DFT results

Hᵢ in orthorhombic AlSbO₄ in P2₁2₁2 was studied in the study of a defect in DD-RSH-CAM (with r2SCAN+rVV10's lattice and size correction), where its E_f(H_i⁺) at the VBM (DD-RSH-CAM, relative to H₂ gas) equals -3.45 eV.